* CaMgSi2O6 (amorphous), reaction Ca-O + H2O → Ca-OH + H-O of one molecule with one Ca-O bond, one representative bond of length 2.27 Å between the attacked Ca (bound to 6 O) and the departing O (bound to 1 Si and 2 Ca, at 117° and 135° to the bond): r2SCAN+rVV10 (remark: this method missed its lab check on reaction energies; a learned potential made the glass; other bonds change too; the search is unsure in glasses with a metal; the attacked bond doesn't fully break) reaction energy relative to the gas-phase molecule and the pristine glass (negative = exothermic) 0.43 eV